Simulation summary

compound  functional  nearest-neighbor Pt distance at the saddle point of the minimum-barrier hop [Å]  elevation above the unadsorbed surface's outermost atom at the activated state of the easiest hop [Å]  Bader charge at the transition state for the most favourable hop [e]  absolute Hirshfeld spin moment of the adatom at the saddle point of the easiest hop [μ_B]
lone Mn ad-atom on Pt(100)  r²SCAN+rVV10  2.43  1.95  0.90  4.66